polar Pca2_1 Hf0.5Zr0.5O2(001) slab between the N faces of two TiN(111) electrodes shorted together, 8 cation planes thick, ordered alloy, rock-salt TiN strained to fit the film, abrupt single-domain model, polarization counted from cubic fluorite, with 1 O added for each outermost cation at its top interface, polarized away from the top interface; r2SCAN+rVV10 (remark: the same calculation in HSE06 missed its lab check; an electrode reconstructed; sensitive to spin); Schottky barrier for electrons ΦBn (P away from the contact): 3.80 eV; electron Schottky barrier height with polarization pointing toward the interface: 4.37 eV; hole barrier height for polarization directed away from the interface: 0.83 eV; hole SBH at the interface on the head side of the polarization vector: 0.26 eV
MFM capacitor at 0 V (ferroelectric: Pca21 Hf0.5Zr0.5O2 (111), both electrodes: Rh (111)), 6 cation planes thick, ordered alloy, fcc Rh strained to fit the film, abrupt single-domain model, polarization counted from cubic fluorite, with 1 O removed for each outermost cation at its top interface, polarized toward the top interface; r2SCAN+rVV10 (remark: the same calculation in HSE06 missed its lab check); Schottky barrier for electrons ΦBn (P away from the contact): 1.90 eV; electron Schottky barrier height with polarization pointing toward the interface: 1.35 eV; hole barrier height for polarization directed away from the interface: 2.67 eV; hole SBH at the interface on the head side of the polarization vector: 3.22 eV
a shorted capacitor of wurtzite AlN (0001) between Ti-ended TiN(111) electrodes, 8 cation planes thick, rock-salt TiN strained to fit the film, abrupt single-domain model, with 1 N added for each outermost cation at its top interface, polarized away from the top interface; RPBE on r2SCAN+rVV10 geometries (remark: the same calculation in HSE06 missed its lab check; an electrode reconstructed); Schottky barrier for electrons ΦBn (P away from the contact): 3.43 eV; electron Schottky barrier height with polarization pointing toward the interface: 2.31 eV; hole barrier height for polarization directed away from the interface: 0.88 eV; hole SBH at the interface on the head side of the polarization vector: 1.99 eV
a shorted capacitor of polar (Pca21) Hf0.5Zr0.5O2 (111) between Pt(111) electrodes, 6 cation planes thick, ordered alloy, fcc Pt strained to fit the film, abrupt single-domain model, polarization counted from cubic fluorite, with Al in place of all the outermost cations and 1/2 O removed for each outermost cation at its top interface, polarized toward the top interface; PBEsol on r2SCAN+rVV10 geometries (remark: the same calculation in HSE06 missed its lab check; an electrode reconstructed); Schottky barrier for electrons ΦBn (P away from the contact): 2.13 eV; electron Schottky barrier height with polarization pointing toward the interface: 2.56 eV; hole barrier height for polarization directed away from the interface: 1.90 eV; hole SBH at the interface on the head side of the polarization vector: 1.48 eV